DFT results

| Formula | Case | Theory | Smallest bond length between Si of the adsorbate and Co of the surface [Å] | Smallest bond length between H of the adsorbate and Co of the surface [Å] | max. Si-H bond length (adsorbate) [Å] | d_Si–Si of the adsorbed species [Å] |
|---|---|---|---|---|---|---|
| Si2H6 adsorbed on Co/Si-terminated CoSi(100) precovered with 4.3 PF3 per nm² | 1.17 nm² cell | rev-vdW-DF2 | 2.48 | 1.56 | 1.67 | 2.36 |